compound; case; functional; remark; result
freestanding Hf₀.₅Zr₀.₅O₂ membrane with (110) faces and 8 cation layers, derived from the monoclinic P21/c polymorph; alternating Hf and Zr planes, 3 H₂O adsorbed per 38 Å² cell on each surface; r2SCAN+rVV10; "not checked against measurements; sensitive to the arrangement of H"; bulk-referenced out-of-plane strain between cation planes 7 and 8 (labeled from the higher-vacuum-level side) 3.4 %
vacuum-separated ZrO₂ (101) slab containing 8 cation planes and constructed from the non-centrosymmetric orthorhombic structure (space group Pca2_1); c-axis polarization, 3 HCl added to each side of the slab, in-plane cell area 37 Å²; r2SCAN+rVV10; "not checked against measurements; it may have no barrier to the lower form; only metastable"; expansion (+) or contraction (−) of the 7–8 cation layer spacing relative to bulk (numbering starts at the face the polarization points toward) 5.0 %
vacuum-separated HfO₂ (101) slab containing 8 cation planes and constructed from the non-centrosymmetric orthorhombic structure (space group Pca2_1); polar axis along c, 3 O per surface replaced by 2 F each, per 36 Å² cell; r2SCAN+rVV10; "not checked against measurements; it may have no barrier to the lower form; only metastable"; expansion (+) or contraction (−) of the 7–8 cation layer spacing relative to bulk (numbering starts at the face the polarization points toward) 1.4 %